DFT results

Within r2SCAN molecular dynamics, the recoil ejection of Al from the surface of pristine Al(111) after an uptake of 29.0 F atoms nm⁻² (kick along the outward normal to the Al atom, which has 6 Al-F and 3 Al-Al bonds to the surface and lies 0.98 Å below the highest atom, 0.83 nm² cell at 0 K, one trajectory after a recoil of 22.91 eV) is found to have a maximum attractive force on the departing Al atom of 7.87 eV/Å, a height of the Al atom above its initial position when the force peaks of 0.63 Å, a polar ejection angle θ as the Al clears the surface of 0 °, a lateral kinetic energy of the Al atom as it clears the surface of 0.00 eV, a substrate kinetic energy as the aluminum atom escapes from the surface of 2.48 eV and a Δr_max of the slab atoms as the ejected Al comes clear of 0.93 Å.